Simulation summary

crystal & space group & case & functional & remark & result \\
\hline
a-InGaZnO (In:Ga:Zn = 5:1:3) & - & O atom (bonded to 2 In and 1 Zn; to 2 In and 2 Zn without the defect; 3.53 Å from the defect) at an O vacancy (charge +2; the missing O was bonded to 1 Ga and 2 Zn; nearest metals Zn at 2.4 Å, Zn at 2.5 Å, Ga at 2.7 Å, In at 2.9 Å and Ga at 3.4 Å) & DFT-r2SCAN & not checked against measurements; a learned potential made the glass; without the cell's charged background, about 0.2 eV higher per unit of positive charge; with the core hole its sign may differ & initial-state O 1s binding-energy shift (relative to its element's mean in the defect-free film) -0.07 eV; initial-state O 1s binding-energy shift (relative to the same atom without the defect) -0.06 eV \\
isolated neutral Mn–Ni atom pair & - & lowest electronic state found, relative to the separate atoms & scalar-relativistic Hartree-Fock & not checked against measurements & interaction energy (2 Å apart) 2.967 eV \\
rs-GaN with 16.7 cation% Mg and 8.33 cation% Nb & - & stress-free, one quasi-random Ga36Mg8Nb4N48 cell & r²SCAN+rVV10 & not checked against measurements & lattice constant a 4.259 Å \\
4H-SiC & P6_3mc & substitutional Cd on the Si site (CdSi), on the hexagonal site of Si, net spin 3 μB at charge +1 and 2 μB at charge 0 & HISS & such barriers missed their lab check, and real ones can be far lower & classical capture barrier from the configuration-coordinate curves (hole capture at charge 0) 0.18 eV; Marcus capture barrier (hole capture at charge 0) 0.13 eV \\
dangling-bond center P2O≡In• near the interface between HfO2 and an In-terminated InP(001) substrate & - & 0.9 Å into the InP from interface 2, the lower cation-terminated (001) face of InP against HfO2, total charge 0, reaction: In• + H2 → In-H + H & RPBE & one path at one site in one model; the released atom ends up bonded, not free; not checked against measurements & reverse barrier 0.38 eV \\
aqueous-phase reaction between H2O and Si(OH)3(OGe(OH)3) producing Si(OH)4 and Ge(OH)4 & - & undissociated molecules at 1 mol/L in pure water, no explicit solvent & r²SCAN-D4/SMD//B3LYP-D4 & checked against only a few measurements & Gibbs energy of reaction at 25 °C -5.4 kJ/mol \\
wurtzite-type AlN with scandium substituted on 8.33% of the cation sites & - & (0001) film at +2% biaxial strain, one quasi-random Al44Sc4N48 cell, single domain & DFT-PBEsol & not checked against measurements & elastic constant C11 323 GPa; elastic constant C12 117 GPa; elastic constant C13 114 GPa; elastic constant C33 246 GPa; elastic constant C44 115 GPa \\
isolated neutral La–Hf atom pair & - & lowest electronic state found, head-on collision, by centre-of-mass energy & scalar-relativistic r²SCAN & not checked against measurements; r2SCAN's free La atom has a configuration that isn't the lowest in CCSD(T); lacks spin-orbit coupling, which matters here & distance of closest approach (at 1 eV) 2.001 Å; distance of closest approach (at 3 eV) 1.915 Å; distance of closest approach (at 10 eV) 1.744 Å; distance of closest approach (at 30 eV) 1.525 Å; distance of closest approach (at 100 eV) 1.249 Å \\
gas-phase reaction Al(dmap)Cl2 → Al(CH3)Cl2 + CH3N(CH3)CH2CHO & - & dmap: 1-dimethylamino-2-propoxide & RPBE//PBE0-D3(BJ) & not checked against measurements & reaction enthalpy at 298 K 205.0 kJ/mol \\
substitutional nitrogen impurity (N_O) in amorphous In-Ga-Zn-O of composition In:Ga:Zn = 3:1:2 & - & at an O site originally bonded to Ga at 1.85 Å, Zn at 2.02 Å, Zn at 2.05 Å, In at 2.11 Å & DD-PBE0 & a learned potential made the glass; not checked against measurements, and a related check on crystals missed; one site in one model & reaction energy of filling the O vacancy (negative if favourable) (from ½N2, charge 0 when empty and -1 when filled, Fermi level at the conduction band minimum) 0.70 eV; reaction energy of filling the O vacancy (negative if favourable) (from ½N2, charge +2 when empty and -1 when filled, Fermi level at the conduction band minimum) 0.64 eV \\
AlTi & P4/mmm & N hopping between interstitial positions, in the fastest direction, within the (001) plane, under 1 bar of N2, as if the solution stayed dilute and no compound formed & PBEsol + harmonic transition-state theory on rescaled r²SCAN geometries and vibrations & not checked against measurements; run without spin, though r2SCAN would give the crystal moments; reaching this path from the most stable site may cost more; beyond the dilute limit, so only a formal value & log10 of the permeability in atoms/(m s) (100 °C) 21.8; log10 of the permeability in atoms/(m s) (400 °C) 20.0; log10 of the permeability in atoms/(m s) (800 °C) 19.2 \\
clean tungsten (110) surface & - & reaction OMe* + H* → MeOH (ligand's removal by adsorbed hydrogen; following MeOH → OMe* + H*), 1.13 nm² cell & r²SCAN+rVV10 & - & Bader charge of the reacting O atom at the transition state -1.18 e; Bader charge of the reacting H atom at the transition state 0.26 e \\
Ru(cyclo[CCHCHCHCH]) adsorbed on Ru/Si-terminated CsCl-type RuSi(110) & - & - & r²SCAN+rVV10//rev-vdW-DF2 & the same calculation in rev-vdW-DF2 missed its lab check & formation energy (against Ru(s), CH4(g) and H2(g)) 6.89 eV \\
hydroxylated α-cristobalite SiO2(101) with 4.9 single silanols per nm² & - & reaction O-SiMe3* + ZrCp(NMe2)3 → O-Zr(C5H5)(NMe2)2* + SiMe3(NMe2) (inhibitor's displacement; following O-H* + SiMe3(NMe2) → O-SiMe3* + HNMe2; the grafted Si is bonded to one O of the surface), 1.63 nm² cell & r²SCAN+rVV10 & - & length of the new Zr-O bond in the product 1.99 Å \\
polar orthorhombic (Pca21) ZrO2 with Mg on 3.12% of the cation sites and W on 3.12% of the cation sites & - & stress-free, one quasi-random Zr30MgWO64 cell & DFT-HSE06 & not checked against measurements & lattice constant a 5.268 Å; lattice constant b 5.048 Å; lattice constant c 5.078 Å \\
GaHf & Pbcm & r2SCAN structure, axes c < b < a & LAK + Boltzmann transport with a constant mean free path & not checked against measurements & transverse orbital magnetoresistance Δρ/ρ (averaged over three axes, with field times mean free path at 100 T nm) 2.4 %; transverse orbital magnetoresistance Δρ/ρ (averaged over three axes, with field times mean free path at 1000 T nm) 62 %; longitudinal orbital magnetoresistance Δρ/ρ (averaged over three axes, with field times mean free path at 100 T nm) 1.1 %; longitudinal orbital magnetoresistance Δρ/ρ (averaged over three axes, with field times mean free path at 1000 T nm) 17 % \\
gas-phase reaction HfI4 + Si(OH)(OSiH3)3 → Hf(OSi(OSiH3)3)I3 + HI & - & second reactant: a molecular model of a lone silanol; surface modeled: silica & ωB97X-D3(BJ) & - & Hf-I distance (reacting bond in the first reactant) 2.64 Å; Hf-I Mayer bond order (reacting bond in the first reactant) 1.26; Hirshfeld charge on the Hf in the first reactant 0.39 e; H-O distance (reacting bond in the second reactant) 0.96 Å; H-O Mayer bond order (reacting bond in the second reactant) 0.93 \\
five-coordinate site of GaF3(01-12) & - & ligand transfer F* + Al(CH3)3 → CH3* + AlF(CH3)2, which hands CH3 to a top Ga atom (originally bonded to 5 F), 2.01 nm² cell & r²SCAN+rVV10 & not checked against measurements; a ligand has nearly transferred in the adsorbed state & adsorption energy before reaction (negative if bound) -2.54 eV \\
Rh & Fm-3m & substitutional vanadium dopant & RPBE & the same calculation in PBEsol missed its lab check & isotropic principal value of the elastic dipole (positive if it expands the crystal) -1.5 eV \\
isolated slab with 2 metal-atom layers built from bulk P21/c Hf0.5Zr0.5O2 in the (111) orientation & - & Hf and Zr in alternate planes, in-plane lattice relaxed, with areas as cut, bare & r²SCAN+rVV10 & not checked against measurements; the film left that phase as it relaxed, and what it became depends on the search & lower principal in-plane strain from the bulk's lattice (positive if tensile) -14.14 %; higher principal in-plane strain from the bulk's lattice (positive if tensile) -5.06 %; energy gained by relaxing the in-plane lattice 380.8 meV per cation \\
Al0.75Sc0.25N in the sodium chloride structure with Be occupying 4.17% of the cation positions and O occupying 4.17% of the anion positions & - & stress-free, one quasi-random Al34Sc12Be2N46O2 cell & r²SCAN+rVV10 & - & effective coordination number of Al 5.8; mean bond length of Al 2.050 Å; effective coordination number of Sc 5.9; mean bond length of Sc 2.148 Å; effective coordination number of Be 3.0; mean bond length of Be 1.731 Å \\
the gas-phase dissociative ionization e⁻ + IrF3(NH2) → IrF2(NH2) + F⁺ + 2 e⁻ & - & - & ωB97M-V//ωB97X-D3(BJ) & not checked against measurements & thermochemical threshold energy at 0 K 21.00 eV \\
slab model of the antipolar orthorhombic Pbca ZrO2 (210) surface (free-standing, 5 cation layers) & - & indexed on a 10.1 × 5.3 × 5.1 Å cell, bare & r²SCAN+rVV10 & not checked against measurements & mean bond length in cation layer 1 (counted from the face with the higher vacuum level) 2.051 Å; mean bond length in cation layer 2 (counted from the face with the higher vacuum level) 2.152 Å; mean bond length in cation layer 3 (counted from the face with the higher vacuum level) 2.147 Å; mean bond length in cation layer 4 (counted from the face with the higher vacuum level) 2.145 Å; mean bond length in cation layer 5 (counted from the face with the higher vacuum level) 2.077 Å \\
amorphous HfO2 with 6.7 OH per nm² & - & inhibitor layer of 1-hexyne (bound by BuCCH + OH* → C6H9* + H2O), 1.19 nm² cell & rev-vdW-DF2//r²SCAN+rVV10 & r2SCAN+rVV10 missed its lab check on layers' densities and losses; one patch of a glass that a learned potential made; the full layer is unfavourable at 200 °C and 100 Pa & reaction energy per added molecule (from 4.2 to 5 per nm²) 0.79 eV; reaction energy per added molecule (from 5 to 5.9 per nm²) 1.13 eV \\
polar orthorhombic (Pca21) ZrO2 with Sc on 6.25% of the cation sites and compensating vacancies on 1.56% of the O sites & - & clamped to the polar phase's (001) plane at +3% biaxial strain, in its own lowest orientation, one quasi-random Zr30Sc2O63 cell & DFT-r2SCAN & not checked against measurements & shortest edge of the pseudocubic cell 4.989 Å; middle edge of the pseudocubic cell 5.223 Å; longest edge of the pseudocubic cell 5.434 Å \\
GaAs & F-43m & Si_As at the Ga core of the 30° Shockley partial dislocation, Burgers vector 1/6⟨112⟩, line along ⟨110⟩, glide plane (111), core structure: glide set, with its core atoms paired along the line, one defect per 16.0 Å of line & HSE06 on r²SCAN geometries & the same calculation in r2SCAN missed its lab check in Si; includes the potential of a charged line, which depends on the cell & binding energy to the dislocation (positive if they attract, Fermi level 0.42 eV above the valence band) 0.55 eV; binding energy to the dislocation (positive if they attract, Fermi level 1.27 eV above the valence band) 0.02 eV \\
Ru substituting for one Ti atom at a depth of 1.8 Å in Si-terminated C54 TiSi2(111) & - & axes a < b < c & rev-vdW-DF2 & the clean surface is partly reconstructed & height of Ru above the clean surface's top atoms -2.13 Å; displacement of Ru from the lattice site 0.37 Å; distance from Ru to the nearest Si 2.43 Å; Bader charge of Ru -0.74 e; largest displacement of a host atom 0.24 Å \\
CoSi2 & Fm-3m & Li diffusing by the vacancy mechanism, on Si's site, paired with a vacancy of Si & optB86b-vdW on r²SCAN geometries & not checked against measurements & solute-vacancy binding energy (positive if they attract) 0.10 eV \\
PdScSi & Pnma & r2SCAN structure, axes b < a < c & HSE06 + Boltzmann transport with a constant mean free path & not checked against measurements & transverse orbital magnetoresistance Δρ/ρ (averaged over three axes, with field times mean free path at 100 T nm) 1.2 %; transverse orbital magnetoresistance Δρ/ρ (averaged over three axes, with field times mean free path at 1000 T nm) 40 %; longitudinal orbital magnetoresistance Δρ/ρ (averaged over three axes, with field times mean free path at 100 T nm) 0.66 %; longitudinal orbital magnetoresistance Δρ/ρ (averaged over three axes, with field times mean free path at 1000 T nm) 18 % \\
Sc3As2 & Pnma & r2SCAN structure, axes b < a < c & LAK & - & ballistic conductance per area (across the (111) plane) 0.306 ×10¹⁵ S/m² \\
amorphous In-Ga-Zn oxide (In:Ga:Zn = 4:1:1) & - & O atom (neighbours In at 2.05 Å (which has 5 O), In at 2.11 Å (6 O), Zn at 2.16 Å (5 O), In at 2.19 Å (6 O)), defect-free, quenched sample 3, 1 eV broadening, energy scale calibrated to ZnO's measured peak & r²SCAN with half a core hole & not checked against measurements; a learned potential made the glass & peak cross-section of the O K-edge absorption (1st of 3 peaks) 0.99 Mb; peak cross-section of the O K-edge absorption (2nd of 3 peaks) 0.83 Mb; peak cross-section of the O K-edge absorption (3rd of 3 peaks) 0.49 Mb \\
the reaction SiHBr3* → SiHBr2* + Br* on Mo(110) & - & - & r²SCAN+rVV10//rev-vdW-DF2 & the same calculation in rev-vdW-DF2 missed its lab check; it probably has a faster way to split & activation barrier from the adsorbed reactant 0.03 eV; energy of the transition state relative to the gas-phase reactant -1.05 eV \\